tantalum diboride (P6/mmm), vacancy-mediated Bi diffusion, substitutional on the Ta site, paired with V_Ta | r²SCAN (remark: not checked against measurements; the ideal crystal is unstable in this method; activation energies built on it missed their lab check) | migration energy in the (001) plane: 5.86 eV | Em (3D), upper bound: 7.53 eV | highest transition-state energy among the impurity hops, referenced to the ground-state impurity–vacancy complex: 2.20 eV
molybdenum phosphide (P-6m2), vacancy-mediated Na diffusion, substitutional on the Mo site, paired with V_Mo | RPBE on r²SCAN geometries (remark: not checked against measurements; a structure wasn't relaxed in its final electronic state; activation energies built on it missed their lab check) | migration energy in the (001) plane: 3.73 eV | Em (3D), upper bound: 5.08 eV | highest transition-state energy among the impurity hops, referenced to the ground-state impurity–vacancy complex: 0.78 eV